With r2SCAN+rVV10//rev-vdW-DF2, we obtain for the step HCOOH* → CHOH* + O* on DMBD-precovered Ru(10-15) (1.2 DMBD/nm²) (1.69 nm² cell, dmbd: 2,3-dimethylbutadiene) (remark: the same calculation in rev-vdW-DF2 missed its lab check on clean surfaces' barriers) a reverse activation barrier from the separately adsorbed products of 1.63 eV.